First-principles data

- rhombohedral ordered PdSe0.75S1.25 (R3), (0001) biaxial strain, ε = +1.6%: GGA-PBEsol mean atomic volume 18.0 Å^3/atom
- trigonal SiC (carborundum) (P3m1): EDIP (force field) arithmetic mean of the Voigt and Reuss shear moduli 152.2 GPa, VRH-averaged elastic modulus E 372.8 GPa, C11 437.6 GPa, C12 128.0 GPa, C13 112.3 GPa, C33 453.1 GPa; vs experiment: SiC (phase not stated): shear modulus = 187 GPa (ceramic), Young's modulus = 450 GPa (ceramic, 298 K)
- 2H-lead diiodide (P-3m1), (0001) biaxial strain, ε = +3%: r²SCAN+rVV10 strain energy per atom 6.311 meV/atom, mean in-plane stress (negative in compression) 0.773 GPa
- orthorhombic ordered Sn0.25Ge0.75S0.25Se0.75 (Pmm2): GGA-PBEsol lattice constant a 3.931 Å, b lattice parameter 5.636 Å, unit cell dimension c 8.063 Å, density 5.630 g cm⁻³, average nearest-neighbor distance ⟨d_NN⟩ 2.671 Å, distance from selenium to the closest atom in its first coordination shell 2.635 Å
- orthorhombic ordered NbW0.5Mo0.5S4 (Pmm2), +2% uniaxial deformation along [100]: GFN1-xTB (tight binding) (remark: doubtful: this method may have relaxed the cell to another structure than the given one) electronic DOS in a window of about ±0.4 eV centered on the Fermi energy 0.574 states/eV per atom, strain energy per atom 2.639 meV/atom, uniaxial normal stress (compression negative) 2.291 GPa
- orthorhombic Cd1 O3 V1 (Cmmm): r²SCAN electron effective mass 0.89 m_e
- tetragonal Ag1 Sr1 Zn2 (P4/mmm): PET-OMat-S (machine-learned potential) (remark: without LO-TO splitting) highest-frequency Γ mode without LO–TO splitting 180 cm^-1
- B2NAs (P3m1): GGA-PBEsol bulk modulus B 193 GPa